First-principles data

bare r-TiO2(110) (r = rutile), reaction Ti* + iPrOH(g) → Ti(OiPr)* + H* (on O) at a top Ti atom (originally bonded to 5 O), 1.15 nm² cell | HSE06-D3(BJ)//r2SCAN+rVV10 (remark: not checked against measurements; sensitive to the slab's thickness) | ΔE_uptake of the ligand -1.70 eV
monoclinic ZrO2, substitutional aluminum on the zirconium site next to substitutional germanium on the zirconium site (AlZr–GeZr), charge -3, atom: Ge with 3 O at 1.97 to 2.02 Å, part of the defect | PBEsol ΔSCF on r2SCAN geometries (remark: such values missed their lab check) | Ge 2p core-level binding energy shift relative to substitutional Ge on the Zr site in charge state 0 -1.96 eV